A Ta atom (bonded to 5 Cl, and to O of the surface) of intact adsorbed TaCl5 on α-cristobalite SiO2 (101) with a trimethylsiloxy grafting density of 2.4 nm⁻² and a surface OH density of 2.4 nm⁻² (areal coverage of 0.61 per square nanometer) was studied in r2SCAN ΔSCF on r2SCAN+rVV10 geometries (remark: not checked against measurements; one of several forms of this termination; less sure for a transition metal in a compound), where its Ta 4f7/2 initial-state shift vs. Ta bound to 5 Cl in TaCl5(g) equals -0.68 eV.